First-principles data

Calculations on trigonal TaWS3Te (P3m1, No. 156) (+1% axial strain in the [1-100] direction) with r2SCAN+D3(BJ) yield a density of states within about 0.2 eV of the Fermi level of 0.426 states/eV per atom, an energy relative to the unstrained cell of 1.214 meV/atom and a uniaxial stress, positive in tension of 1.875 GPa.
With HSEsol, we obtain for tetragonal BaPtZn2Ga (I4mm, No. 107) a density of states within about 0.2 eV of the Fermi level of 0.362 states/eV per atom.
Calculations on CsKAl2Pb2 (P4mm) (on the lattice of CsKIn2Pb2) with GGA-PBEsol (remark: doubtful) yield a density of states within about 0.2 eV of the Fermi level of 0.351 states/eV per atom.
Calculations on tetragonal Y2LaNi (P4mm, No. 99) with GGA-PBEsol yield a density of states within about 0.2 eV of the Fermi level of 1.508 states/eV per atom, a mean Fermi velocity of 2.525 10⁵ m/s, a shear modulus (Hill average) of 15.24 GPa, a Young's modulus (Hill average) of 41.41 GPa, an elastic constant C11 of 86.04 GPa and an elastic constant C12 of 32.52 GPa.